compound, case, theory, remark, ΔE relative to the polar state [meV per 10-atom cell]
CuInP2S6-type monolayer of AgBiP2S6, "paraelectric phase, fully relaxed", DFT (PBEsol), not checked against measurements, 7.77
CuInP2S6-type monolayer of CuBiP2Se6, "paraelectric phase, fully relaxed", DFT (r2SCAN), not checked against measurements, 150.92
CuInP2S6-type monolayer of AgAlP2S6, "paraelectric phase, fully relaxed", DFT-LDA, not checked against measurements; it has no polar well, 0.0